DFT results

formula; symmetry; case; functional; remark; result
Zn2CdS2Se; No. 21; (001) plane strained biaxially by +1%; Stillinger-Weber (force field); doubtful: it relaxed to a cell whose proportions differ from the given one's by over 8%; "energy relative to the unstrained cell 1.627 meV/atom; mean in-plane stress, positive in tension 1.200 GPa"
cadmium tin phosphide chalcopyrite; -; sheared by +1.5% between the [110] and [001] axes; MACE-MPA-0 (machine-learned potential); -; "energy relative to the unstrained cell 0.506 meV/atom; shear stress 0.412 GPa"
BeTe; F-43m; -1.5% uniaxial strain along [110]; r2SCAN; -; "energy relative to the unstrained cell 1.782 meV/atom; uniaxial stress, positive in tension -1.681 GPa"
InSc2YN4; No. 123; (001) biaxial strain, ε_∥ = +2%, ε_⊥ = 0; r2SCAN; -; "energy relative to the unstrained cell 12.89 meV/atom; mean in-plane stress, positive in tension 8.056 GPa"
rock-salt titanium monocarbide; No. 225; +1% uniaxial strain parallel to [110]; PET-OMat-S (machine-learned potential); -; "energy relative to the unstrained cell 1.177 meV/atom; uniaxial stress, positive in tension 3.699 GPa"
copper(I) nitride (Cu3N); No. 221; (001) plane strained biaxially by +1.5%; PET-OMat-S (machine-learned potential); -; "energy relative to the unstrained cell 5.150 meV/atom; mean in-plane stress, positive in tension 3.833 GPa"
GaAlTe3; No. 9; (100) plane strained biaxially by +2%; PBEsol; -; "energy relative to the unstrained cell 4.335 meV/atom; mean in-plane stress, positive in tension 1.038 GPa"
SnSi4Ge2C; Cm; -4.5% biaxial strain in the (001) plane; PET-OMat-S (machine-learned potential); -; "energy relative to the unstrained cell 36.97 meV/atom; mean in-plane stress, positive in tension -6.370 GPa"
GaInTe2; No. 140; -1.5% uniaxial strain parallel to [100]; Hartree-Fock+SOC; -; "energy relative to the unstrained cell 0.428 meV/atom; uniaxial stress, positive in tension -0.235 GPa"
Zn2ScSbO6; No. 146; +3.6% [0001] uniaxial strain, lateral dimensions fixed; LDA; -; "energy relative to the unstrained cell 11.16 meV/atom; uniaxial stress, positive in tension 8.930 GPa"
chalcopyrite magnesium silicon phosphide; -; +1% uniaxial strain parallel to [110]; r2SCAN; -; "energy relative to the unstrained cell 0.544 meV/atom; uniaxial stress, positive in tension 0.833 GPa"
3R graphite (carbon); -; sheared by +2.25% between the [1-100] and [11-20] axes; BEEF-vdW; -; "energy relative to the unstrained cell 6.120 meV/atom; shear stress 9.047 GPa"
6H-silicon carbide; No. 186; (0001) plane strained biaxially by +0.8%; PET-OMat-S (machine-learned potential); -; "energy relative to the unstrained cell 2.357 meV/atom; mean in-plane stress, positive in tension 4.421 GPa"
Zn2CdMgS4; No. 8; (001) biaxial strain, ε_∥ = +2.4%, ε_⊥ = 0; r2SCAN; -; "energy relative to the unstrained cell 11.29 meV/atom; mean in-plane stress, positive in tension 3.305 GPa"
Sn4SiGe3; Pmm2; +6.75% shear strain between [001] and [100]; PET-MAD-S 1.6 (machine-learned potential); -; "energy relative to the unstrained cell 13.07 meV/atom; shear stress 2.231 GPa"
Al4P2AsSb; No. 38; (001) plane strained biaxially by +0.75%; PET-OMAD-S (machine-learned potential); -; "energy relative to the unstrained cell 0.787 meV/atom; mean in-plane stress, positive in tension 0.734 GPa"
ZnMg3O4; No. 12; (100) biaxial strain, ε_∥ = +1.5%, ε_⊥ = 0; r2SCAN; -; "energy relative to the unstrained cell 5.412 meV/atom; mean in-plane stress, positive in tension 6.240 GPa"
L12 TaCo3; Pm-3m; +2.4% biaxial strain in the (111) plane; EAM (force field); -; "energy relative to the unstrained cell 16.80 meV/atom; mean in-plane stress, positive in tension 8.688 GPa"
ZrHfBa2O6; No. 225; (001) plane strained biaxially by -1%; PBEsol; -; "energy relative to the unstrained cell 3.812 meV/atom; mean in-plane stress, positive in tension -4.024 GPa"
HgAg2GeS3Te; No. 8; (001) plane strained biaxially by +3%; PBEsol; -; "energy relative to the unstrained cell 5.612 meV/atom; mean in-plane stress, positive in tension 1.209 GPa"
SnPb3S4; No. 166; (0001) plane strained biaxially by +2.4%; PBEsol; -; "energy relative to the unstrained cell 7.218 meV/atom; mean in-plane stress, positive in tension 1.871 GPa"
Na2CsNbO4; I-42m; -2% biaxial strain in the (001) plane; LDA; -; "energy relative to the unstrained cell 4.708 meV/atom; mean in-plane stress, positive in tension -2.260 GPa"
SnNiAuIn; No. 156; (11-20) plane strained biaxially by -0.75%; HSE06; doubtful; energy relative to the unstrained cell 1.105 meV/atom
Sc2RbCl7; No. 65; (001) plane strained biaxially by +3%; PBEsol; -; "energy relative to the unstrained cell 13.23 meV/atom; mean in-plane stress, positive in tension 2.571 GPa"
SnZn2SiAs4; No. 121; (001) biaxial strain, ε_∥ = +1.6%, ε_⊥ = 0; r2SCAN; -; "energy relative to the unstrained cell 5.670 meV/atom; mean in-plane stress, positive in tension 2.355 GPa"
GaAlN2; P4/nmm; +1.5% shear strain between [110] and [001]; PBEsol; -; "energy relative to the unstrained cell 1.570 meV/atom; shear stress 3.784 GPa"
palmierite-type barium orthovanadate; -; (0001) biaxial strain, ε_∥ = -1.5%, ε_⊥ = 0; BLYP; -; "energy relative to the unstrained cell 3.988 meV/atom; mean in-plane stress, positive in tension -2.203 GPa"
wurtzite indium(III) arsenide; No. 186; +2% [11-20] uniaxial strain, lateral dimensions fixed; r2SCAN; -; "energy relative to the unstrained cell 3.400 meV/atom; uniaxial stress, positive in tension 1.848 GPa"
Ag3As11; No. 8; (001) biaxial strain, ε_∥ = +2%, ε_⊥ = 0; MACE-MPA-0 (machine-learned potential); -; energy relative to the unstrained cell 5.120 meV/atom
AuLiBa2As2; No. 187; (10-10) plane strained biaxially by -1%; HSE06; -; "energy relative to the unstrained cell 1.623 meV/atom; mean in-plane stress, positive in tension -0.990 GPa"
β′-molybdenum(VI) oxide; -; (001) plane strained biaxially by +1%; PBEsol; -; "energy relative to the unstrained cell 0.646 meV/atom; mean in-plane stress, positive in tension 0.763 GPa"
aluminum thiophosphate (AlPS4); No. 82; (001) plane strained biaxially by +1%; PET-OMat-S (machine-learned potential); -; "energy relative to the unstrained cell 0.245 meV/atom; mean in-plane stress, positive in tension 0.191 GPa"